DFT results

compound	case	method	remark	mean ICOHP of the intact back bonds to Pd before the modification (surface Pd bonded to 2 Cl of the added atoms) [eV]	mean ICOHP of the intact back bonds to Pd after the modification (surface Pd bonded to 2 Cl of the added atoms) [eV]
Cl-covered Pd(110) at a coverage of 7.0 Cl atoms/nm², starting from the clean surface	0.86 nm² supercell	r2SCAN+rVV10	from a provisional projection; its electronic state is in doubt; r2SCAN+rVV10's magnetism here may be an artefact	-0.99	-0.82